Sn2SiGe3 (Cm, No. 8) by PET-OMat-S (machine-learned potential) → K_0 51 GPa
In3GaAs2Sb2 (P3m1, No. 156) by PET-MAD-S 1.6 (machine-learned potential) → formation energy -0.28 eV atom⁻¹